First-principles data

CaY2As2 (P4/mbm); PET-OMAD-S (machine-learned potential) (remark: without LO-TO splitting); ω_max(Γ): 220 cm^-1